crystal  space group  case  experiment  theory  result
CdP2  P63/mmc  -  -  r2SCAN  electronic density of states near the Fermi level (within about 0.2 eV) 0.146 states/eV per atom
Mg3ZnGa2Al3  P-62m  -  -  HSE06  electronic density of states near the Fermi level (within about 0.2 eV) 0.265 states/eV per atom
Rh2PdGa  I4/mmm  -  -  LDA  electronic density of states near the Fermi level (within about 0.2 eV) 1.229 states/eV per atom; Fermi-surface average of vF 2.359 10⁵ m/s
WTaRuNi  Pmmm  -  -  WC  electronic density of states near the Fermi level (within about 0.2 eV) 0.714 states/eV per atom; Fermi-surface average of vF 4.930 10⁵ m/s
InCu4Sn  F-43m  at the lattice parameters of AgCu4Sn  -  HSE06  electronic density of states near the Fermi level (within about 0.2 eV) 0.190 states/eV per atom
HfSc3Ir2  Fmm2  -  -  PBEsol  electronic density of states near the Fermi level (within about 0.2 eV) 1.191 states/eV per atom; polycrystalline shear modulus in the Voigt-Reuss-Hill approximation 23.49 GPa; Hill Young's modulus EH 66.30 GPa; Poisson's ratio νH in the Hill approximation 0.411; isotropic aggregate VP 3.973 km/s; aggregate shear-wave velocity VS 1.542 km/s
AuIn  I41/amd  -  -  HSE06  electronic density of states near the Fermi level (within about 0.2 eV) 0.316 states/eV per atom
LaPt2Ge2  I4/mmm  -  -  HISS+SOC  electronic density of states near the Fermi level (within about 0.2 eV) 0.438 states/eV per atom
L12 Ni3Mn  Pm-3m  -  ordered moment = 3.18 μB (for Mn, ordered alloy, average Mn moment)  r2SCAN  electronic density of states near the Fermi level (within about 0.2 eV) 0.475 states/eV per atom; spin polarization P close to the Fermi level -30.11 %; highest spin moment of any atom 3.615 μB
ZnAs  P-1  -  -  optB86b-vdW  electronic density of states near the Fermi level (within about 0.2 eV) 0.073 states/eV per atom
LaCuZnGe2  I-4m2  -  -  HISS+SOC  electronic density of states near the Fermi level (within about 0.2 eV) 0.248 states/eV per atom
CaRhGeSi2  I4mm  on the lattice of SrRhGeSi2  -  SCAN+rVV10  electronic density of states near the Fermi level (within about 0.2 eV) 0.352 states/eV per atom
W3Co  Pm-3n  on the lattice of V3Co  -  r2SCAN  electronic density of states near the Fermi level (within about 0.2 eV) 0.818 states/eV per atom; spin polarization P close to the Fermi level -24.38 %
LaPd2Ga3  P6/mmm  -  -  OFR2  electronic density of states near the Fermi level (within about 0.2 eV) 0.394 states/eV per atom
ThSi2-type YSi2  I41/amd  (001) biaxial strain, ε∥ = +1.5%, ε⊥ = 0  -  r2SCAN-L  electronic density of states near the Fermi level (within about 0.2 eV) 0.432 states/eV per atom; E(ε) − E(0) 4.818 meV atom⁻¹; ⟨σ∥⟩ (tension positive) 2.800 GPa
VNb2Rh3  P4/mmm  at the lattice parameters of TaNb2Rh3  -  LDA  electronic density of states near the Fermi level (within about 0.2 eV) 1.008 states/eV per atom
Ca2CuSnN  P4/mmm  -  -  AM05  electronic density of states near the Fermi level (within about 0.2 eV) 0.769 states/eV per atom
CaAuAg3  I4mm  -  -  LDA  electronic density of states near the Fermi level (within about 0.2 eV) 0.393 states/eV per atom
Zr6PdSb  Pm-3  -  -  WC  electronic density of states near the Fermi level (within about 0.2 eV) 0.859 states/eV per atom
NaCoF6  R-3  on the lattice of NaIrF6  -  BLYP  electronic density of states near the Fermi level (within about 0.2 eV) 0.942 states/eV per atom; spin polarization P close to the Fermi level -100 %; highest spin moment of any atom 1.320 μB
Mg4RhPd2Au  R-3m  uniaxial strain ∥ [0001]: -2%  -  PBEsol  electronic density of states near the Fermi level (within about 0.2 eV) 0.421 states/eV per atom; E(ε) − E(0) 3.558 meV atom⁻¹; uniaxial stress (+ tensile, − compressive) -3.752 GPa
Cu2CdPbS2Se2  C2  -  -  SG4  electronic density of states near the Fermi level (within about 0.2 eV) 0.239 states/eV per atom
Ca3In2Ga  Cmmm  -  -  PBEsol  electronic density of states near the Fermi level (within about 0.2 eV) 0.438 states/eV per atom; polycrystalline shear modulus in the Voigt-Reuss-Hill approximation 21.94 GPa; Hill Young's modulus EH 55.54 GPa; free-carrier plasma energy averaged over all directions 5.995 eV; product of resistivity and electron mean free path, averaged over directions 12.06 10⁻¹⁶ Ω m²; Poisson's ratio νH in the Hill approximation 0.266
SrAg2GaGe  I4mm  -  -  LDA+U  electronic density of states near the Fermi level (within about 0.2 eV) 0.395 states/eV per atom